formula	case	functional	restoring force F acting on the recoiling Cl atom at 10.49 fs [eV/Å]	restoring force F acting on the recoiling Cl atom at 23.58 fs [eV/Å]	restoring force F acting on the recoiling Cl atom at 40.05 fs [eV/Å]	restoring force F acting on the recoiling Cl atom at 58.05 fs [eV/Å]	restoring force F acting on the recoiling Cl atom at 82.05 fs [eV/Å]
chlorinated rutile TiO2(110), with 2.6 terminal Cl and 2.6 bridging Cl per nm²	recoil ejection of Cl from the surface, kick along the outward normal to the Cl atom, which has 1 Cl-Ti bond to the surface and is outermost, 1.15 nm² cell at 0 K, one trajectory after a recoil of 4.646 eV	r2SCAN molecular dynamics	2.59	2.16	1.48	0.87	0.33